compound & system & method & remark & result \\
\hline
H-terminated Si(110) (one H per surface Si atom) & etch step (*Si)Si(OH)3 + HF(g) → *SiH + SiF(OH)3(g) (HF breaking the last Si-Si back bond; once the site has reacted with 2 H2O), in-plane cell area of 1.25 nm² & HSE06-D3(BJ)//r2SCAN+rVV10 & not checked against measurements; may include the relief of strain in an etched pit & reaction energy from separated reactants to separated products -2.64 eV; ΔE (separated reactants → adsorbed products) -2.97 eV; desorption energy E_des of the volatile product 0.33 eV \\
reaction Ti(CH3)2Cp2* + H* → Ti(CH3)2(Cp)* + CpH* on Si/Ti-terminated C54-TiSi2(131) (axes a < b < c) & - & optB88-vdW//rev-vdW-DF2 & this method puts whole depositions too far uphill & ΔrE for separately adsorbed species -1.24 eV \\
the reaction SiHCl3* → SiHCl2* + Cl* on Si-terminated TaSi2(10-12) precovered with 3.9 N(CH3)2 per nm² & 1.53 nm² cell & rev-vdW-DF2 & not checked against measurements; the layer rearranges into a higher form than its reference, and a lower one may exist & ΔrE for separately adsorbed species -0.17 eV \\
bare NiO(100) & etch step CF3I(g) → CF3 (near the surface, with no covalent bond to it) + I (on 2 Ni) (CF3I breaking its C-I bond), 1.38 nm² cell & rev-vdW-DF2//r2SCAN+rVV10 & not checked against measurements; its electronic state is in doubt; no Hubbard U; the product is barely a minimum & E(product) − E(separated reactants) 0.24 eV \\
F migration from adsorbed ZrF4 to adsorbed Al(N(CH3)2)3 to give Al(N(CH3)2)3F* + ZrF3* on Al-terminated D023-ZrAl3(110) & - & rev-vdW-DF2 & this method puts whole depositions too far uphill & ΔrE for separately adsorbed species 0.94 eV \\
clean GaAs(001)(2×4)-β2 & reaction CBr4(g) → CBr3* + Br* (dissociative adsorption) at the two atoms of one dimer (bare As and bare As), first-layer dimer, supercell area 2.55 nm² & r2SCAN+rVV10 & not checked against measurements & energy of the product relative to the separated reactants -1.18 eV \\
Si0.5Ge0.5(100)-(2×1), with one F on each dimer atom & etch step (*Ge)2(*GeF)SiF + F(g) → (*Ge)(*GeF)SiF2 + *Ge• (F• breaking the Si-Ge back bond, from the Si side), at a site where one Si atom starts bonded to F at 1.59, Ge at 2.38, Ge at 2.39, Ge at 2.46 Å, 1.22 nm² cell & RPBE//r2SCAN+rVV10 & not checked against measurements; its electronic state is in doubt; one random arrangement of the alloy & E(product) − E(separated reactants) -3.76 eV \\
non-crystalline MgSiO3 & reaction Mg-O + NH3 → Mg-NH2 + H-O of one molecule with one Mg-O bond, one 1.88 Å bond taken as a low-product site, its attacked Mg bound to 4 O and its leaving O bound to 1 Si and 2 Mg at 118° and 119° to the bond & r2SCAN on r2SCAN+rVV10 geometries & the same calculation in r2SCAN+rVV10 missed its lab check on reaction energies; a learned potential made the glass; other bonds change too; the search is unsure in glasses with a metal; the attacked bond doesn't fully break & E(product) − E(empty glass) − E(free molecule) -0.27 eV \\
the reaction cyclo[CH2CH2CH2CH2CH2]* → cyclo[CH2CH2CH2CH2CH]* + H* on Al/Cu-terminated η2-CuAl(001) (axes b < c < a) & - & RPBE//rev-vdW-DF2 & not checked against measurements & ΔrE for separately adsorbed species 0.17 eV \\
loss of one F atom from adsorbed BHF to the Ir(100) surface, leaving BH* and F* & - & r2SCAN+rVV10//rev-vdW-DF2 & not checked against measurements & ΔrE for separately adsorbed species -0.24 eV \\
LaF3(0001) surface & ligand transfer F* + MoO2Cl2 → Cl* + MoO2FCl, which hands Cl to a top La atom (originally bonded to 9 F), cell area 1.33 nm² & HSE06-D3(BJ)//r2SCAN+rVV10 & not checked against measurements; other bonds change too & ΔE from the most strongly bound state found to the isolated products 1.43 eV \\
reaction Rh(MeCp)(chd)* → Rh(cyclo[CH2CHCHCHCHCH])(MeCp)* + H* on Rh(100) & chd: 1,3-cyclohexadiene & r2SCAN+rVV10//rev-vdW-DF2 & this method puts whole depositions too far uphill; an adsorbed state has a lower form, perhaps behind a barrier; a bond is so stretched that an adsorbate may be little more than its pieces & ΔrE for separately adsorbed species -3.41 eV \\
amorphous InGaZnO4 & reaction Zn-O + HCl → Zn-Cl + H-O of one molecule with one Zn-O bond, at one 1.97 Å bond picked for a low product, with the attacked Zn bonded to 4 O, and the leaving O to 2 Zn and 2 In at angles of 84°, 113° and 166° to the bond & r2SCAN+rVV10 & this method missed its lab check on reaction energies; a learned potential made the glass; other bonds change too; the search is unsure in glasses with a metal; the molecule falls apart with no barrier; the attacked bond doesn't fully break & E(product) − E(empty glass) − E(free molecule) -1.14 eV \\
Ni(CH2CHCH2)* + O* → Ni* + CH2CHCH2O* on Ni(111) & - & RPBE//rev-vdW-DF2 & this method puts whole depositions too far uphill & ΔrE for separately adsorbed species 1.27 eV \\
non-crystalline GeSe & reaction Ge-Se + H2 → Ge-H + H-Se of one molecule with one Ge-Se bond, at one Ge–Se bond (2.53 Å) chosen for its low-lying transition state, where the attacked Ge has 2 Se and 1 Ge neighbors and the leaving Se has 2 Ge neighbors and a bond angle of 99° & r2SCAN on r2SCAN+rVV10 geometries & the same calculation in r2SCAN+rVV10 missed its lab check on reaction energies; a learned potential made the glass & E(product) − E(empty glass) − E(free molecule) 0.81 eV \\
dissociation of adsorbed NH3 into adsorbed NH2 and H on Ru(10-15) with 1.8 preadsorbed ethylbenzene molecules per nm² & 1.69 nm² cell, PhEt: ethylbenzene & r2SCAN+rVV10//rev-vdW-DF2 & not checked against measurements & ΔrE for separately adsorbed species -0.87 eV \\
the reaction Al(CH3)3* → Al(CH3)2* + CH3* on Al-terminated RuAl(100) precovered with 1.9 chd per nm² & 1.61 nm² cell, chd: 1,3-cyclohexadiene & optB88-vdW//rev-vdW-DF2 & this method puts whole depositions too far uphill; the program warned about an electronic state & ΔrE for separately adsorbed species 0.16 eV \\
the reaction cyclo[C(CH3)(SiH)CHCHCHCH]* → cyclo[C(CH3)(Si)CHCHCHCH]* + H* on Si-terminated HfSi(210) (axes b < c < a) & - & RPBE//rev-vdW-DF2 & not checked against measurements & ΔrE for separately adsorbed species 0.34 eV \\
MoOBr4(ads) → MoOBr3(ads) + Br(ads) on Si-terminated Mo5Si3(110) & - & RPBE//rev-vdW-DF2 & this method puts whole depositions too far uphill & ΔrE for separately adsorbed species -1.22 eV \\
loss of one H atom from adsorbed SiHF3 to the Pt(111) surface, leaving SiF3* and H* & - & rev-vdW-DF2 & not checked against measurements & ΔrE for separately adsorbed species -1.49 eV \\
the reaction SiH2I2* → SiHI2* + H* on Co/Si-terminated CoSi(100) precovered with 1.9 (Cp) per nm² & 1.56 nm² cell & optB88-vdW//rev-vdW-DF2 & not checked against measurements; it may split as it lands & ΔrE for separately adsorbed species 0.08 eV \\
the reaction Al(CH3CH(CH2)CH3)I2* → AlI2* + CH3CH(CH2)CH3* on Al/Cu-terminated θ-CuAl2(101) & - & r2SCAN+rVV10//rev-vdW-DF2 & this method puts whole depositions too far uphill & ΔrE for separately adsorbed species 0.32 eV \\
formation of SiH2CH3* and H* from SiH3CH3* on the Ni/Si-terminated NiSi(111) slab with CH3 preadsorbed at a surface density of 5.2 nm⁻² & A = 1.16 nm² & rev-vdW-DF2 & not checked against measurements & ΔrE for separately adsorbed species -0.07 eV \\
otherwise H-covered 3C-SiC(001)-2×1 & reaction SiH3* + H* → SiH2* + H2(g) (elimination from an adsorbed fragment; the group's H leaves with the other site's H) at the two atoms of one dimer (Si-SiH3 and Si-H), 1.52 nm² cell & HSE06-D3(BJ)//r2SCAN+rVV10 & not checked against measurements; the path's product lies well above the lowest & reaction energy ΔEr to the isolated products 2.94 eV; reaction energy to the adsorbed products, before desorption 2.82 eV; desorption energy of the gas-phase product 0.11 eV \\